DFT results

V4WC4N in R-3m was studied in TM, where its computed band-gap energy equals 0.00 eV. Cs2NaTiCl6 in Fm-3m (at 6 GPa) was studied in optB88-vdW (remark: doubtful: the average over energy may be far from the value at the Fermi level itself, and can even change the other way), where its density of states within about 0.2 eV of the Fermi energy equals 0.681 states/eV per atom. Mg4RuAu3 in P4/mmm was studied in PBEsol+SOC, where its density of states within about 0.2 eV of the Fermi energy equals 0.574 states/eV per atom. W4Ge3Si5 in Cm was studied in LAK, where its V/N equals 14.2 Å³ per atom. Within MACE-MPA-0 (machine-learned potential), CaCoF5 in C2/m ((001)-plane biaxial strain: -3%) is found to have an energy difference ΔE with respect to the unstrained lattice of 15.32 meV atom⁻¹ and a mean in-plane stress σ_∥ (positive = tensile) of -5.607 GPa. Within DFT (PBEsol), Al3GaSe6 in Cm ((001)-plane biaxial strain: +3%) is found to have a V/N of 28.6 Å³ per atom. Within DFT (r2SCAN), Ti3Co3NiPtAl2 in Cm ([010] axis strained uniaxially by -2.4%) is found to have a V/N of 13.2 Å³ per atom. Within hybrid DFT (HSE06), BiIn2FeO6 in R3 (remark: not the ground state) is found to have a V/N of 12.9 Å³ per atom. Within DFT (r2SCAN), Hf2OF5 in Immm is found to have a ρ_calc of 5.740 g/cm3, an average nearest-neighbor distance ⟨d_NN⟩ of 2.015 Å, a unit cell dimension a of 5.342 Å, a unit cell dimension b of 6.273 Å, a lattice parameter c of 8.079 Å and a Hf-site bond length averaged over the 6 nearest neighbours of 2.048 Å. Within DFT (r2SCAN), SnSiO4 in Cc (+3% shear strain between [001] and [010]) is found to have an average nearest-neighbor distance ⟨d_NN⟩ of 1.670 Å, a shortest O–neighbor distance in the first coordination shell of 1.603 Å and a maximum first-shell O–neighbour separation r_max of 1.642 Å. Within hybrid DFT (HSE06), wurtzite BeTe in P6_3mc is found to have a computed band-gap energy of 2.88 eV. In the lab, BeTe (F-43m) shows a band gap of 2.8 eV (indirect). Ca2NiCu3Ga4 in P-4m2 was studied in DFT (PBEsol), where its computed band-gap energy equals 0.00 eV. Ni6CuAgIn4 in I4/mmm (fixed Ni6CuAgAl4 cell) was studied in LDA (VWN), where its computed band-gap energy equals 0.00 eV. Within hybrid DFT (HSE06), USi3 in Pm-3m is found to have a bulk elastic modulus of 145 GPa. Within DFT (r2SCAN), TaW4MoAs6 in P3m1 ([0001] axis strained uniaxially by -1.6%) is found to have a mean transverse normal strain of 0.944 %. Ir3CuAl4 in I4/mmm (I4/mmm ordering, 50% unlike pairs) was studied in SevenNet-l3i5 (machine-learned potential), where its arithmetic mean of the Voigt and Reuss shear moduli equals 30.39 GPa, its Young's modulus (Voigt–Reuss–Hill average) equals 86.87 GPa, its Γ-point frequency of the computational cell's topmost phonon branch equals 380.5 cm-1, its energy relative to the P4/mmm ordering equals 6.175 meV atom⁻¹, its ν (Hill average) equals 0.429 and its polycrystalline longitudinal sound velocity equals 4.661 km/s.